{"formula": "gas-phase reaction InMe2(OiPr) → InHMe2 + Me2CO", "xc": "transition-state theory on ωB97M(2)//PBE0-D3(BJ)", "remark": "not checked against measurements", "lg(k∞/s⁻¹) at T = 200 °C": 1.2, "lg(k∞/s⁻¹) at T = 300 °C": 3.3, "lg(k∞/s⁻¹) at T = 400 °C": 4.8}